Calculated properties

We ran r²SCAN on CaIr3Si2 (P6/mmm) and found that its average volume per atom is 16.3 A^3/atom.
When AuNb2Pd9 (P4/mmm) is calculated with r²SCAN, the L* (CIELAB colour) is 84, the redness (a*) is 0.00, the b* coordinate in CIELAB colour space is 3 and the CIELAB chroma C* is 3.
When Br6KPbSn (P-31c) is calculated with r²SCAN+rVV10, the energy above hull (E_hull) is 95 meV atom⁻¹, the atomization energy per atom is 2.90 eV/atom, the calculated density is 4.28 g/cm³ and the formation energy E_f calculated with spin–orbit coupling (SOC) is -1.041 eV/atom.
When K4TlCl5 (Immm) is calculated with r²SCAN+rVV10, the Bader volume averaged over K sites is 21.3 Å³, the Bader volume averaged over Tl sites is 32.4 Å³ and the Bader volume averaged over Cl sites is 37.9 Å³.
We ran r²SCAN on AgOsCl6 (P42/m) and found that its effective mass of electrons in the (001) plane is 5.2 m0 and its electron effective mass along c is 2.5 m0.
We ran r²SCAN on Mg2Ir2In (Immm) (remark: metallic, and in good metals electrons carry most of the heat) and found that its bulk-to-shear modulus ratio is 2.62, its speed of longitudinal sound waves is 4.18 km/s, its shear sound velocity is 2.10 km/s, its average sound velocity is 2.36 km/s, its ΘD is 267 K and its minimum lattice thermal conductivity κ_min is 0.68 W/(m·K).
When Tl4HgBr6 (P4/mnc) is calculated with r²SCAN+rVV10, the Tl 6s electron count per atom (filled states) is 1.9, the mean energy of the filled thallium 6s states measured from the valence band edge is -3.63 eV, the Tl 6p electron count per atom (filled states) is 0.9, the Hg 5d electron count per atom (filled states) is 9.9, the mean energy of the filled mercury 5d states measured from the valence band edge is -6.28 eV and the Br 4p electron count per atom (filled states) is 5.4.
We ran r²SCAN on BaO (Pm-3n) and found that its r2SCAN band gap before spin-orbit correction is 1.14 eV. When BaO (cubic, Fm-3m) is measured, the band gap is 3.8 eV (300 K).